| Crystal | System | Functional | Remark | non-dissociative adsorption energy (negative if bound) [eV] |
|---|---|---|---|---|
| amorphous SiO2 with 4.1 F per nm² | (dimethylamino)trimethylsilane adsorbed, 1.45 nm² cell | HSE06-D3(BJ)//r2SCAN+rVV10 | not checked against measurements; one patch of a glass that a learned potential made; the slab has a lower form | -0.76 |